With DFT (PBE), we obtain for beta-Sn3N4 (space group P6_3/m) (+1% uniaxial strain along [0001]) an atomic volume of 17.5 A^3/atom.

Calculations on Al2PAs (space group P3m1) (-1% uniaxial strain along [0001]) with DFT (PBEsol) yield an atomic volume of 21.5 A^3/atom.